DFT results

- Sr4Mg3Ir2 (C2/m): r2SCAN reflectivity at 450 nm 43 %, reflectivity at 550 nm 46 %, reflectivity at 633 nm 54 %, reflectivity at 650 nm 55 %
- ZrPd₈Ga₂ (No. 12): r2SCAN reflectivity at 450 nm 56 %, reflectivity at 550 nm 55 %, reflectivity at 633 nm 55 %, reflectivity at 650 nm 55 %
- La3Pd7Ge2 (I4/mmm): r2SCAN reflectivity at 450 nm 48 %, reflectivity at 550 nm 48 %, reflectivity at 633 nm 50 %, reflectivity at 650 nm 50 %
- holmium dodecaboride (No. 225): r2SCAN reflectivity at 450 nm 37 %, reflectivity at 550 nm 33 %, reflectivity at 633 nm 28 %, reflectivity at 650 nm 26 %
- Sc₄AlSnN (No. 63): r2SCAN reflectivity at 450 nm 44 %, reflectivity at 550 nm 45 %, reflectivity at 633 nm 46 %, reflectivity at 650 nm 47 %
- Mg₆AuSn (No. 123): r2SCAN reflectivity at 450 nm 75 %, reflectivity at 550 nm 73 %, reflectivity at 633 nm 75 %, reflectivity at 650 nm 75 %
- La5Ge2P2 (Cmce): r2SCAN+rVV10 reflectivity at 450 nm 40 %, reflectivity at 550 nm 38 %, reflectivity at 633 nm 41 %, reflectivity at 650 nm 41 %
- CaPt₂Al₃ (No. 191): r2SCAN reflectivity at 450 nm 52 %, reflectivity at 550 nm 68 %, reflectivity at 633 nm 77 %, reflectivity at 650 nm 78 %
- Ta₈Mn (No. 139): r2SCAN reflectivity at 450 nm 48 %, reflectivity at 550 nm 50 %, reflectivity at 633 nm 56 %, reflectivity at 650 nm 58 %
- BaPdPtGa2 (I-4m2): r2SCAN reflectivity at 450 nm 32 %, reflectivity at 550 nm 59 %, reflectivity at 633 nm 63 %, reflectivity at 650 nm 64 %
- Sc₃Zr₂Si₃ (No. 193): r2SCAN reflectivity at 450 nm 43 %, reflectivity at 550 nm 49 %, reflectivity at 633 nm 48 %, reflectivity at 650 nm 48 %
- PdSnAs (No. 216): r2SCAN reflectivity at 450 nm 58 %, reflectivity at 550 nm 56 %, reflectivity at 633 nm 61 %, reflectivity at 650 nm 61 %
- La₂RhIrGa (No. 129): r2SCAN reflectivity at 450 nm 53 %, reflectivity at 550 nm 53 %, reflectivity at 633 nm 57 %, reflectivity at 650 nm 57 %
- Sc₂RuAg₂ (No. 139): r2SCAN reflectivity at 450 nm 47 %, reflectivity at 550 nm 46 %, reflectivity at 633 nm 51 %, reflectivity at 650 nm 53 %
- CaPtSn (No. 189): r2SCAN reflectivity at 450 nm 45 %, reflectivity at 550 nm 56 %, reflectivity at 633 nm 52 %, reflectivity at 650 nm 53 %
- AgAuSe₄ (No. 11): r2SCAN+rVV10 reflectivity at 450 nm 48 %, reflectivity at 550 nm 47 %, reflectivity at 633 nm 44 %, reflectivity at 650 nm 44 %
- HfNbCu₂Si₄ (No. 99): r2SCAN reflectivity at 450 nm 51 %, reflectivity at 550 nm 52 %, reflectivity at 633 nm 60 %, reflectivity at 650 nm 59 %
- BaPd3Sn (Imma): r2SCAN reflectivity at 450 nm 56 %, reflectivity at 550 nm 51 %, reflectivity at 633 nm 48 %, reflectivity at 650 nm 49 %
- Zn₂Sn (No. 44): r2SCAN reflectivity at 450 nm 76 %, reflectivity at 550 nm 74 %, reflectivity at 633 nm 75 %, reflectivity at 650 nm 75 %
- YNiPd₂Ga₄ (No. 166): r2SCAN reflectivity at 450 nm 48 %, reflectivity at 550 nm 48 %, reflectivity at 633 nm 51 %, reflectivity at 650 nm 52 %
- YFeRu (No. 74): r2SCAN reflectivity at 450 nm 57 %, reflectivity at 550 nm 59 %, reflectivity at 633 nm 60 %, reflectivity at 650 nm 61 %
- RuGe (No. 221): r2SCAN reflectivity at 450 nm 56 %, reflectivity at 550 nm 46 %, reflectivity at 633 nm 44 %, reflectivity at 650 nm 44 %
- MnPt₅Bi (No. 123): r2SCAN reflectivity at 450 nm 64 %, reflectivity at 550 nm 66 %, reflectivity at 633 nm 65 %, reflectivity at 650 nm 65 %
- Sc4Rh2PdAu (R-3m): r2SCAN reflectivity at 450 nm 30 %, reflectivity at 550 nm 41 %, reflectivity at 633 nm 59 %, reflectivity at 650 nm 59 %